Calculated properties

wolfram (W) (space group Pm-3n, no. 223), Ag_W (14-fold site), with 12.5% silver / optB86b-vdW / mean density of states in a window of roughly ±0.4 eV centred on EF: 0.696 states/eV per atom
Fr2LaAgBr6 (space group Fm-3m, no. 225), Se_Br, sublattice concentration 1/18 / PBEsol / total magnetization of the cell: 1 μB / largest single-site spin moment (m_max): 0.292 μB
FrLuSe2 (space group R-3m, no. 166), (11-20) face, 6.2 Å thin film / HSE06 / surface formation energy: 0.49 J/m2
Mn2ZnC (space group P63/mmc), (10-10) surface, 12.2 Å film / r2SCAN / mean density of states in a window of roughly ±0.2 eV centred on EF: 0.410 states/eV per atom / spin polarization P close to the Fermi level: -34.20 % / largest single-site spin moment (m_max): 3.434 μB
wurtz-stannite MgCu2SiSe4, Ag_Cu, sublattice concentration 1/8 / r2SCAN / unit-cell parameter a: 7.976 angstrom / b lattice parameter: 6.834 angstrom / lattice constant c: 6.555 angstrom / mean distance between the dopant and its 4 nearest neighbours: 2.609 angstrom / relative change in mean atomic volume: 1.673 %
SrBi2HfO6 (space group R3, no. 146), Sb_Bi (site 2 of 2), sublattice concentration 1/6 / HSE06 / calculated largest spacing between adjacent energy levels near the Fermi level: 4.082 eV / calculated highest occupied to lowest unoccupied eigenvalue gap: 4.082 eV
MgCo2P2 (space group I4/mmm, no. 139), In_Mg, sublattice concentration 1/5 / HSE06 / mean density of states in a window of roughly ±0.4 eV centred on EF: 0.412 states/eV per atom
MgB7 (space group Imma), Zn substituting for B (site 1 of 5), 1 in 28 / HSE06 (remark: doubtful: it includes the strain energy of another functional's geometry) / substitution energy E_sub: 4.38 eV